Simulation summary

SevenNet-l3i5 (machine-learned potential) gives YNi4GaAl2 in R-3m a K0 of 127 GPa.
PET-OMat-S (machine-learned potential) predicts that Cs4Co2SeS3F2 in Cm has a volume per atom of 23.3 A^3/atom.